First-principles data

Task: estimate the LAK result for triclinic magnesium zinc chloride MgZn$_{3}$Cl$_{8}$ (space group P1).
Answer: calculated band gap 5.12 eV

Task: estimate the r2SCAN result for a (10-10) film of NbN (about 10 Å thick).
Answer: calculated band gap 0.00 eV